According to r2SCAN+rVV10, Ba3SrTe4 in Cmmm (remark: without LO-TO splitting) has a top zone-centre optical mode of 126 cm⁻¹.
At the HSE06+SOC level, free carriers (electrons) in Sr2ScO3F in P4/nmm, no. 129 shows a thermoelectric power (TEP) at 900 K with doping of 1e+18 per cubic centimetre of -538 uV/K, a thermoelectric power (TEP) at 900 K with doping of 1e+19 per cubic centimetre of -341 uV/K and a thermoelectric power (TEP) at 900 K with doping of 1e+20 per cubic centimetre of -157 uV/K.